First-principles data

DD-RSH-CAM predicts that Nb at the Cu position (Nb(Cu)) in 3R delafossite YCuO2 (14.3% Nb doping) has a total spin moment per cell of 2 μB.
optB86b-vdW gives Zn at the Ge position (Zn(Ge)) in L12 Ni3Ge (1 out of 8) (remark: doubtful: it includes the strain energy of another functional's geometry) a substitution energy E_sub of 0.74 eV.
r²SCAN predicts that Pt at the Ni position (Pt(Ni)) (site 4 of 4) in Ni9GeSb2 (P4/mmm) (11.1% Pt doping) has a cell length a of 3.686 Å, a c lattice constant of 11.08 Å, a mean dopant-site bond length (CN = 12) of 2.649 Å and a relative change in volume per atom of 4.048 %.
GGA-PBEsol gives LaYAuZn (F-43m) an electronic DOS in a window of about ±0.4 eV centered on the Fermi energy of 0.941 states/eV per atom.
HSE06 predicts that ordered Ta0.75Nb0.25C (R-3m) has a heat of formation of -0.74 eV atom⁻¹.
HSE06 predicts that Y8Si5As (I-4) has an electronic DOS in a window of about ±0.4 eV centered on the Fermi energy of 0.540 states/eV per atom.
r²SCAN gives the Sr2SnO2S2 (010) surface (C2/m) (3.8 Å slab) a specific surface energy of 0.59 J/m^2.
LDA gives the YAu2 (001) surface (I4/mmm) (8.9 Å slab) (remark: doubtful: it includes the strain energy of another functional's geometry) a specific surface energy of 1.63 J/m^2.